r2SCAN predicts that Be diffusing by the vacancy mechanism in NbC in Fm$\bar{3}$m (substituting for C, as a complex with a vacant C site) (remark: this method missed its lab check; sensitive to the numerical settings) has an extrinsic diffusion activation energy (fixed vacancy concentration) of 2.44 eV.
PBE0-D3(BJ)/SMD//B3LYP-D4 with no outer waters and a literature proton hydration energy gives the acid–base equilibrium [Au(C$_{3}$H$_{4}$N$_{2}$)(H$_{2}$O)$_{3}$]³⁺ ⇌ H⁺ + [Au(C$_{3}$H$_{4}$N$_{2}$)(OH)(H$_{2}$O)$_{2}$]²⁺ in aqueous medium (ligand, in any protonation state: imidazole) (remark: the same calculation in ωB97M-V/SMD missed its lab check; the method's mean absolute error on like measurements is 4.1 log units) an ionisation constant pKa at 25 °C of -15.0.
r²SCAN on HSE06 geometries predicts that Ti on Hf's site next to Zr on Hf's site in monoclinic HfO2 in P21/c (charge +1, spin 1/2, about C1 symmetry, nucleus: Ti with 7 O at 1.88 to 2.24 Å, part of the defect, 2.06 Å from the atom with the most spin) (remark: transition-metal guests' couplings missed their lab check; the orbital term is left out, and may be large; in a test radical the isotropic part was over 25% off the all-electron value) has a ⁴⁷Ti anisotropic hyperfine coupling b (A∥ = a + 2b) of -0.27 MHz.
PBEsol ΔSCF on HSE06 geometries gives an Al atom (bonded to 1 H at 1.61 Å and 3 O at 1.72 to 1.83 Å; bonded to the added H; 2.4 Å into the amorphous Al2O3 from the interface) at an O vacancy with added 2 H (charge 0; 0.8 Å into the amorphous Al2O3 from the interface) in a stack of amorphous Al2O3 on amorphous SiO2 (remark: atoms' shifts narrowly missed their lab check; one small model of the interface; the frozen core made Al's shifts 12% off in test molecules) an Al 2p CLS vs. the same atom with the defect absent of 0.45 eV, an initial-state contribution to the Al 2p core-level shift relative to the same atom without the defect of 0.71 eV and a final-state relaxation contribution to the Al 2p BE shift vs. the same atom with no defect of -0.26 eV.
HSE06-D3(BJ)//r²SCAN+rVV10 gives the reaction O-V(NMe2)3* → O-V(NMe2)(NMeCH2)* + HNMe2 (hydrogen transfer between ligands; following O-H* + V(NMe2)4 → O-V(NMe2)3* + HNMe2; the grafted V is bonded to one O of the surface) on OH-terminated α-cristobalite SiO$_{2}$(101), 4.9 single SiOH/nm² (surface cell area 1.63 nm²) (remark: not checked against measurements; the reference surface isn't in its lowest form) a forward barrier from the beginning of the reaction path of 1.70 eV, a ΔE‡_rev (adsorbed products) of 1.03 eV and an energetic span of the reaction path, desorption included (largest rise from any state to a later one) of 1.70 eV.
harmonic transition-state theory on r²SCAN+rVV10//rev-vdW-DF2 gives the reaction CH3C(CH2)O* + O* → CH3C(CH)O* + OH* on W(110) (remark: the same calculation in rev-vdW-DF2 missed its lab check on barriers) a log₁₀(k$_{1}$/s⁻¹), forward step, per site with θ = 1 for each adsorbed reactant, T = 200 °C of -0.9, a log₁₀(k$_{1}$/s⁻¹), forward step, per site with θ = 1 for each adsorbed reactant, T = 300 °C of 1.5, a log₁₀(k$_{1}$/s⁻¹), forward step, per site with θ = 1 for each adsorbed reactant, T = 400 °C of 3.2 and a log10 of the reverse rate constant in s⁻¹ at 300 °C, per site at unit coverages of 7.0.
r²SCAN+rVV10 gives the band of the Si-H stretch of SiH bonded to Ge and two Si (one mode per cell) at the reacting site after the step SiH3CH3(g) → SiH2CH3* + H* (at two bonded surface atoms (bare Ge and bare Ge)) on otherwise H-covered Si(110) (1.3 nm² cell) (remark: not checked against measurements; the product may have lower forms) an IR intensity per cell from the dynamic dipole normal to the surface of 8.4 km/mol.
RPBE on rescaled r²SCAN geometries gives a free-standing (100) slab, 0.69 nm thick, of NbAs in I4$_{1}$md (4 atomic planes, ordered array of 2.4 O adatoms per nm² on the upper surface, at 300 K, current flow in the [010] direction) (remark: not checked against measurements; a slightly lower magnetic state may exist) a ballistic conductance per unit width at E − E$_{F}$ = -0.2 eV of 3.60 G₀/nm, a ballistic conductance per unit width at E − E$_{F}$ = -0.1 eV of 3.16 G₀/nm, a ballistic conductance per unit width at E − E$_{F}$ = +0.1 eV of 1.78 G₀/nm and a ballistic conductance per unit width at E − E$_{F}$ = +0.2 eV of 2.62 G₀/nm.